DFT results

the RPA on the volume (on r2SCAN's orbitals) run on intermetallic LaIrIn2 in Cmcm, #63 finished: volume in the random-phase approximation = 23.08 Å^3/atom